First-principles data

When the (11-20) face of ilmenite-type BiNaO3 (thickness t = 11.2 Å) is calculated with r2SCAN+rVV10, the electron affinity is 5.94 eV.